DFT results

formula, space group, functional, remark, result
BeMn3Te4, Cm, SevenNet-0+D3(BJ) (machine-learned potential), doubtful, heat of formation -0.08 eV atom⁻¹
ordered TaGa0.5Al0.5, C2, PBEsol, -, V/N 16.2 Å³ per atom